First-principles data

We ran DFT-PBEsol on Ga4InPN3Sb (No. 8) and found that its energy of mixing ΔE_mix (reference states: InGa4P4Sb and InGa4N4Sb, both in space group Cm) is 64.96 meV/atom.